{"formula": "TiAs", "sg": "#194", "case": "strained +1.5% in shear between [11̄00] and [112̄0]", "xc": "DFT-PBEsol", "average DOS within approximately ±0.2 eV of the Fermi level [states/eV per atom]": 0.423, "strain-induced change in total energy [meV/atom]": 0.699, "shear stress σs [GPa]": 0.888}
{"formula": "Pb₂NBr", "sg": "#166", "xc": "DFT (r2SCAN)", "average DOS within approximately ±0.2 eV of the Fermi level [states/eV per atom]": 0.093}
{"formula": "Cr2Se2Te", "sg": "R3m", "case": "on the lattice of V2Se2Te", "xc": "rev-vdW-DF2", "average DOS within approximately ±0.2 eV of the Fermi level [states/eV per atom]": 0.308, "spin polarisation near the Fermi level [%]": 65.85, "largest local magnetic moment (spin contribution) [μB]": 2.974}
{"formula": "Fe₂CoPt", "sg": "#187", "xc": "DFT-PBE", "average DOS within approximately ±0.2 eV of the Fermi level [states/eV per atom]": 1.145, "Fermi velocity averaged over the Fermi surface [10⁵ m/s]": 2.502, "spin polarisation near the Fermi level [%]": -63.67, "largest local magnetic moment (spin contribution) [μB]": 2.672}